We ran PET-OMAD-S (machine-learned potential) on a neutral Zn vacancy (next to 4 Sc, 3 Zn and 4 Zr) in Sc2Zr3Zn2 in R3m (28-atom cell, from the pure elements) and found that its E$_{form}$ is 1.5 eV.
We ran GGA-PBEsol on the point defect $\mathrm{Va_{C}}^{×}$ (site 7 of 8) in HfTa$_{3}$V$_{4}$C$_{8}$ in Pm (32-atom simulation cell, with respect to the elemental phases) and found that its E$_{form}$ is 0.2 eV.
When Na$_{2}$SnGeF$_{4}$Br$_{2}$ in Pm is calculated with rSCAN, the m$_{e}$* is 0.79 m_e.
We ran GGA-PBEsol on the Ca$_{3}$Hf$_{2}$TaN$_{6}$ (100) surface in C2/m (20.8-Å-thick slab) (remark: doubtful) and found that its vacuum work function is 2.0 eV.
When the TiV$_{2}$C$_{2}$ (11$\bar{2}$0) surface in R$\bar{3}$m (7.3-Å-thick slab) is calculated with HSE, the computed band gap is 0.0 eV.
We ran HSEsol on the Mg$_{3}$Y$_{2}$ (110) surface in P4/mmm (10.5-Å-thick slab) and found that its computed band gap is 0.0 eV.
We ran HSE on Mg$_{3}$Pb$_{12}$Te$_{2}$S$_{10}$Se$_{3}$ in P1 (dopants on mutually distant sites) and found that its computed largest eigenvalue gap in the neighborhood of the Fermi level is 0.993 eV, its computed electronic gap between occupied and empty levels is 0.993 eV and its defect pairing energy (negative when pairing is favourable) is 0.009 eV.
When ScTiRu$_{6}$B in F$\bar{4}$3m is calculated with HSE, the density of states within about 0.4 eV of the Fermi energy is 0.807 states/eV per atom.